DFT results

- VTl$_3$Se$_3$S [#160]: TPSS harmonic mean of the directional hole effective masses 0.730 mₑ
- Al$_3$CuCoRu(010) slab [#38], 4.1 Å film: PBE (remark: doubtful) largest on-site spin moment 0.442 μ_B
- Sr2ZrSnO6 [I4/m], neutral Zr vacancy, 40-atom cell: PBE average nearest-neighbor outward relaxation at the defect site 0.122 angstrom, largest host-atom relaxation distance 0.173 angstrom
- Pb2TeS [R-3m]: PBEsol volume per atom 29.3 A^3/atom
- Pt8Ge3Si5 [Pm], neutral Pt vacancy (site 1 of 6), 32-atom cell: r2SCAN electronic density of states near the Fermi level (within about 0.4 eV) 0.257 states/eV per atom
- TiWN$_2$ [#164]: SevenNet-0 (machine-learned potential) volume per atom 10.0 A^3/atom
- C54 TiGe2 [Fddd], (001) surface, 4.4 Å film: r2SCAN vacuum work function 3.87 eV
- CuPt-ordered Ga$_2$PAs, neutral P antisite on the Ga site (next to 1 Ga and 3 P), 28-atom cell: HSE06@PBE calculated widest DOS gap near the Fermi level E$_F$ 0.387 eV, calculated energy separation between the highest filled and lowest empty states 0.387 eV; vs experimental value: undoped GaP0.5As0.5 (alloy, F-43m): band gap = 2.05 eV
- NaCl-type barium oxide(001) slab, 11.0 Å film: r2SCAN surface energy 0.38 J/m2
- Cd$_4$STe$_2$Se [#25]: PET-OMat-S+D3(BJ) (machine-learned potential) G$_H$ 13.21 GPa, Young's modulus E in the Hill approximation 36.18 GPa, maximum zone-centre phonon frequency ω$_{max}$ of the modelled cell 254.0 1/cm, formation energy referenced to the Pmm2 phases of Cd$_4$SSe$_3$ and Cd$_4$STe$_3$ 9.525 meV/atom, ν$_{VRH}$ 0.369, longitudinal wave speed c$_L$ in a polycrystal 3.395 km/s
- TiHfSr$_2$O$_6$ [#99]: SevenNet-l3i5 (machine-learned potential) formation energy per atom -3.25 eV per atom
- Al$_4$GaBAs$_6$ [#8]: PET-OMat-S (machine-learned potential) bulk modulus B 72 GPa
- MoWSe$_4$ [#59]: PET-OMAD-S+D3(BJ) (machine-learned potential) volume per atom 18.8 A^3/atom
- lithium aluminide [#166], neutral vacancy on the Al sublattice, under +2% of biaxial strain in the (111) plane, 32-atom cell: PBE electronic density of states near the Fermi level (within about 0.4 eV) 0.204 states/eV per atom
- Sn$_3$Si$_2$GeC$_6$ [#8]: PBE harmonic mean of the directional hole effective masses 0.357 mₑ, G$_H$ 110.8 GPa, Young's modulus E in the Hill approximation 267.4 GPa, maximum zone-centre phonon frequency ω$_{max}$ of the modelled cell 769.0 1/cm, formation energy referenced to the R3m phases of SnSiC$_2$ and SnGeC$_2$ -3.672 meV/atom
- BaNCSCl(010) slab [#11], 11.4 Å film: optB86b-vdW E$_{vac}$ − E$_{VBM}$ 5.70 eV
- Ni$_6$PtFe [#225], neutral Ni antisite on the Pt site, 32-atom cell: r2SCAN electronic density of states near the Fermi level (within about 0.4 eV) 0.846 states/eV per atom, spin polarization near E$_F$ -63.94 %, total magnetization of the cell 31.94 μ_B, largest on-site spin moment 3.288 μ_B
- AlNiCo [#156], neutral vacancy on the Ni sublattice, 27-atom cell, from the pure elements: PBEsol E$_f$ 1.93 eV
- PdLi, thin (11$\bar{2}$0)-oriented layer, about 10 Å thick, with Cd for the outermost Li: PBE vacuum work function 4.19 eV
- Sn$_2$Ga$_2$Ni$_3$(001) slab [#12], 14.7 Å film: PBE electronic density of states near the Fermi level (within about 0.2 eV) 0.396 states/eV per atom
- GeSi$_3$O$_8$ [#65], neutral Ge antisite on the Si site (site 2 of 2), 24-atom cell, from the pure elements: LDA (remark: doubtful: it includes the strain energy of another functional's geometry) E$_f$ 3.52 eV
- layered hexagonal aluminum nitride(0001) slab, 10.4 Å film: PBE E$_{vac}$ − E$_{VBM}$ 5.33 eV; vs experimental value: AlN (P63mc): ionisation energy = 9.5 eV (air-exposed epitaxial film, unchanged after sputter and anneal, synchrotron ARUPS)
- Zn$_3$Cd$_2$MgO$_6$ [#8], neutral vacancy on the Cd sublattice (site 2 of 2), 36-atom cell, from the pure elements: PBE+D3 (remark: doubtful: it includes the strain energy of another functional's geometry) E$_f$ 4.82 eV
- β-Ge3N4 [P63/m], neutral N interstitial, 28-atom cell: BLYP+D3 total magnetization of the cell 1 μ_B, largest on-site spin moment 0.695 μ_B
- MoWTaS$_6$, two-dimensional crystal: PBEsol cell parameter a 3.212 angstrom, cell parameter along the b axis 16.68 angstrom, separation of the outermost nuclei along the surface normal 3.119 angstrom
- PtSnTe$_4$(100) slab [#12], 16.4 Å film: PBEsol vacuum work function 4.58 eV
- tungsten dioxide, two-dimensional crystal: r2SCAN conduction band minimum below the vacuum level 5.12 eV
- W$_2$TaSi$_6$(001) slab [#69], 20.7 Å film: PBE vacuum work function 4.40 eV
- GaAlCl$_6$, Zn replacing Ga in a sheet, 1 in 4: PBEsol total magnetization of the cell 1 μ_B, largest on-site spin moment 0.055 μ_B
- Pt$_3$Pa(0001) slab [#194], 7.5 Å film: r2SCAN average nearest-neighbor distance 2.844 angstrom, distance between the top and bottom atomic planes of the slab 4.933 angstrom, minimum atomic pair distance r$_{min}$ 2.835 angstrom
- GaAl$_5$As$_6$(10$\bar{1}$0) slab [#157], 12.1 Å film: MACE-MPA-0 (machine-learned potential) surface energy 0.60 J/m2
- InZnScO$_4$ [#160], Au replacing Zn, 1 in 4: PET-OMat-S+D3(BJ) (machine-learned potential) substitutional energy 4.32 eV